DFT results

r²SCAN on HSE06 geometries run on bixbyite yttrium sesquioxide, oxygen monovacancy (V_{O}), charge -1, spin 1/2, about C1 symmetry, nucleus: Y with 5 O at 2.23 to 2.33 Å, 3.55 Å from the atom with the most spin (remark: hardly checked against measurements for such a metal; the orbital term is left out, and may be large; the isotropic part lacks core polarization) finished: isotropic HFCC of ⁸⁹Y = 19.0 MHz, anisotropic ⁸⁹Y hyperfine parameter b (A∥ = a + 2b) = 2.19 MHz